Within r2SCAN, HfO2 (polar orthorhombic Pca2₁) doped with Y on 6.25% of the cation sublattice and charge-balanced by vacancies on 1.56% of O sites ((001) epitaxial film, -2% biaxial strain, alloy modeled by one Hf30Y2O63 SQS, polarization reversal of 32 formula units along the lowest path found without constraints) (remark: not checked against measurements; the path passes a structure below both polar states) is found to have a switching barrier Eb of 29.6 meV per formula unit.

Pca21-phase ZrO2 with calcium on 3.12% of its cation sites, 1.56% of its O sites vacant to compensate and a further 3.12% vacant without compensation (unstressed, a single quasi-random Zr31CaO61 supercell, uniform P reversal in which polar and spacer layers trade places) was studied in r2SCAN (remark: not checked against measurements; an electronic state is unsure), where its switching barrier Eb equals 36.4 meV per formula unit, its end-point energy difference of the switching path (final minus initial) at fixed dopant arrangement equals 27.8 meV per formula unit and its ½ΔP on switching, c-axis component equals 48.3 μC/cm2.

polar orthorhombic (Pca21) ZrO2 with Sn on 6.25% of the cation sites ((111) epitaxial film, -2% biaxial strain, alloy modeled by one Zr30Sn2O64 SQS, polarization reversal of 32 formula units along the lowest path found without constraints) was studied in r2SCAN (remark: not checked against measurements), where its switching barrier Eb equals 24.5 meV per formula unit.

Within r²SCAN+rVV10, ZrO2:(La,W) in the polar Pca2₁ phase, on 12.5% and 6.25% of cation sites respectively (stress-free, one Zr26La4W2O64 SQS, homogeneous ferroelectric reversal, oxygen shifting across the cation planes via the Pbcm phase) (remark: not checked against measurements) is found to have a switching barrier Eb of 141.7 meV per formula unit, an end-point energy difference of the switching path (final minus initial) at fixed dopant arrangement of -3.7 meV per formula unit and a ½ΔP on switching, c-axis component of 73.8 μC/cm2.

Al,Gd-codoped polar orthorhombic (Pca2_1) HfO2 with Al on 6.25% and Gd on 6.25% of the cation sites and compensating vacancies on 3.12% of the O sites (unstressed, a single quasi-random Hf28Al2Gd2O62 supercell, uniform P reversal in which polar and spacer layers trade places) was studied in HSE06 on r²SCAN+rVV10 geometries (remark: not checked against measurements; the polar phase is strongly distorted), where its switching barrier Eb equals 34.4 meV per formula unit.

Within PBEsol, Hf0.5Zr0.5O2 (polar orthorhombic Pca2₁) doped with Sc on 12.5% of the cation sublattice and charge-balanced by vacancies on 3.12% of O sites ((001) film, -2% biaxial strain, Hf14Zr14Sc4O62 SQS cell, homogeneous polarization switching via the tetragonal phase) (remark: not checked against measurements; the polar phase is strongly distorted) is found to have a switching barrier Eb of 21.3 meV per formula unit, an end-point energy difference of the switching path (final minus initial) at fixed dopant arrangement of 10.5 meV per formula unit and a ½ΔP on switching, c-axis component of 44.4 μC/cm2.

Within r²SCAN+rVV10, Pca21 Hf0.5Zr0.5O2 with Se replacing 1.56% of the anions (stress-free, one Hf16Zr16O63Se SQS, homogeneous ferroelectric reversal, oxygen shifting across the cation planes via the Pbcm phase) (remark: not checked against measurements) is found to have a switching barrier Eb of 127.5 meV per formula unit, an end-point energy difference of the switching path (final minus initial) at fixed dopant arrangement of 0.8 meV per formula unit and a ½ΔP on switching, c-axis component of 65.6 μC/cm2.

Within HSE06 on r²SCAN+rVV10 geometries, Hf0.5Zr0.5O2 (polar orthorhombic Pca2₁) doped with Er on 6.25% of the cation sublattice and charge-balanced by vacancies on 1.56% of O sites (film orientation (001), biaxial strain +2%, one Hf15Zr15Er2O63 SQS, switching path: uniform, via Pbcm, oxygen through the cation planes) (remark: not checked against measurements) is found to have a switching barrier Eb of 189.4 meV per formula unit.

wurtzite-type GaN with lutetium substituted on 33.3% of the cation sites (film orientation (0001), biaxial strain -3%, one Ga32Lu16N48 SQS, switching path: uniform, via layered hexagonal) was studied in r2SCAN (remark: not checked against measurements), where its switching barrier Eb equals 466.5 meV per formula unit, its end-point energy difference of the switching path (final minus initial) at fixed dopant arrangement equals 2.9 meV per formula unit and its ½ΔP on switching, c-axis component equals 125.7 μC/cm2.

Within PBEsol, Hf0.75Zr0.25O2 (polar orthorhombic Pca2₁) doped with Gd on 6.25% of the cation sublattice and charge-balanced by vacancies on 1.56% of O sites (unstressed, one Hf23Zr7Gd2O63 SQS, uniform polarization inversion, polar → tetragonal → reversed polar) (remark: not checked against measurements; the tetragonal structure is distorted) is found to have a switching barrier Eb of 55.4 meV per formula unit, an end-point energy difference of the switching path (final minus initial) at fixed dopant arrangement of 20.4 meV per formula unit and a ½ΔP on switching, c-axis component of 49.4 μC/cm2.

wurtzite GaN with 25% Zn and 8.33% Mo on the cation sublattice (stress-free, single Ga32Zn12Mo4N48 special quasirandom structure, lowest-barrier path found without constraints for polarization reversal in 48 formula units) was studied in LDA (remark: not checked against measurements; an electronic state is unsure; a structure has almost no gap, so the k-mesh may be too coarse), where its switching barrier Eb equals 102.1 meV per formula unit.

polar orthorhombic (Pca21) ZrO2 with Sr on 6.25% of the cation sites and Nb on 12.5% of the cation sites (stress-free, one quasi-random Zr26Nb4Sr2O64 cell, uniform polarization reversal through the tetragonal structure) was studied in r2SCAN (remark: not checked against measurements; the tetragonal structure is distorted), where its switching barrier Eb equals 24.0 meV per formula unit, its end-point energy difference of the switching path (final minus initial) at fixed dopant arrangement equals -16.0 meV per formula unit and its ½ΔP on switching, c-axis component equals 46.7 μC/cm2.

Within r2SCAN, polar orthorhombic (Pca21) ZrO2 with uncompensated vacancies on 1.56% of the O sites ((001) film at -2% biaxial strain, Zr32O63 cell, uniform polarization reversal with oxygen crossing the cation planes, through Pbcm) (remark: not checked against measurements) is found to have a switching barrier Eb of 119.2 meV per formula unit, an end-point energy difference of the switching path (final minus initial) at fixed dopant arrangement of 0.1 meV per formula unit and a ½ΔP on switching, c-axis component of 65.0 μC/cm2.

Hf0.5Zr0.5O2 (polar orthorhombic Pca2₁) doped with Sr on 6.25% of the cation sublattice and charge-balanced by vacancies on 3.12% of O sites (film orientation (001), biaxial strain +2%, one Hf15Zr15Sr2O62 SQS, switching path: uniform, via Pbcm, oxygen through the cation planes) was studied in r²SCAN+rVV10 (remark: not checked against measurements), where its switching barrier Eb equals 135.5 meV per formula unit, its end-point energy difference of the switching path (final minus initial) at fixed dopant arrangement equals 1.0 meV per formula unit and its ½ΔP on switching, c-axis component equals 65.2 μC/cm2.

HfO2 (polar orthorhombic Pca2₁) doped with Nd on 6.25% of the cation sublattice and charge-balanced by vacancies on 1.56% of O sites (film orientation (111), biaxial strain 0%, one Hf30Nd2O63 SQS, switching path: uniform, via Pbcm, oxygen through the cation planes) was studied in r²SCAN+rVV10 (remark: not checked against measurements), where its switching barrier Eb equals 155.1 meV per formula unit, its end-point energy difference of the switching path (final minus initial) at fixed dopant arrangement equals 5.0 meV per formula unit, its ½ΔP on switching, c-axis component equals 66.5 μC/cm2 and its out-of-plane spontaneous polarization equals 38.7 μC/cm2.

Within HSE06 on r²SCAN+rVV10 geometries, HfO2 (polar orthorhombic Pca2₁) doped with Sr on 6.25% of the cation sublattice and charge-balanced by vacancies on 3.12% of O sites (Hf30Sr2O62 SQS (one configuration), (111) film strained biaxially by 0%, collective polarization reversal with role reversal of polar and spacer layers) (remark: not checked against measurements) is found to have a switching barrier Eb of 63.3 meV per formula unit.